First-principles data

At the optB88-vdW level, hexagonal ordered LaRu3Si0.5Ge1.5 (space group P-6m2) shows a DOS within ~0.4 eV of E_F of 0.875 states/eV per atom.